Simulation summary

Formula, Case, Theory, Remark, E_seg relative to a substitutional site in bulk CoSi2 (negative if bound) [eV]
Co substituting for Si at the coincidence interface of Si-terminated CoSi2(111) with two sheets of graphene, "substituting on the most open Si site, one antisite atom per 1.10 nm², matched at 3:7 surface cells, rotated by 10.9°, graphene strained by 0.1% and 0.1%", r²SCAN+rVV10, "not checked against measurements; an idealized interface, with no sites tried inside the graphene; the antisite atom relaxes over 1 Å off that site", -0.91
P substituting for Si at the coincidence interface of Si-terminated CoSi2(111) with Ta-terminated WC-type TaN(0001), "substituting on the most compressed Si site, one solute atom per 0.86 nm², matched at 7:12 surface cells, rotated by 10.9°, TaN strained by -2.2% and -2.2%", r²SCAN, "not checked against measurements; an idealized interface, with no sites tried inside the TaN", -0.28